interstitial O in amorphous InGaZnO4, at a site where it rests at charge 0 as a peroxide ion, with O bonded to Ga at 2.00 Å, Zn at 2.28 Å, and O bonded to Ga at 1.93 Å, Zn at 2.14 Å, In at 2.43 Å | HSE06 (relaxed in HSE06) (remark: a learned potential made the glass; not checked against measurements, and a related check on crystals missed; the RPA puts such levels lower in energy; one site in one model; includes a lasting rearrangement of the glass) | trap depth Ec − Et (0/2−): 0.86 eV